First-principles data

Mg2Sr2Li2O5 (P-3m1)
functional: rigid-ion Morse (force field)
bulk modulus: 111 GPa

Rb5CuSe3 (P-62m), +2% biaxial strain in the (11-20) plane
functional: PET-OMat-S (machine-learned potential)
volume: 42.0 Å3/atom

ordered MoS0.5Se1.5 (P3m1), +3.6% uniaxial strain parallel to [0001]
functional: DFT-HSE06
calculated smallest direct gap: 1.394 eV

MnFe3 (P-6m2)
functional: PW91
density of states within about 0.2 eV of the Fermi energy: 1.172 states/eV per atom
average band velocity magnitude at EF: 3.244 10⁵ m/s